Simulation summary

clean (101) face of TiO2 in the anatase structure, surface Ti atom (bonded to 5 O, and to F of the adsorbate; 0.7 Å below the adsorbate-free surface's top heavy atom; one of 2 alike) beside reacted MoF6 (split into F5Mo (on O and Ti) and F (on Ti)), adsorption density 0.86 nm⁻² by r2SCAN+rVV10 (remark: other products may be lower) → Ti-O bond length (min) 1.81 Å, maximum Ti–O bond length 2.07 Å, Ti–F bond length to the adsorbate 2.14 Å
atomic Cl adsorbed on Si0.5Ge0.5(100)-(2×1), with one H on each dimer atom, 0.82/nm² coverage by RPBE-D3//r2SCAN+rVV10 (remark: not checked against measurements; one random arrangement of the alloy; a bond of the surface opens) → adsorption energy, negative when adsorption is favourable -2.25 eV, binding energy relative to ½ Cl2 (negative = more stable than ½ Cl2) -0.96 eV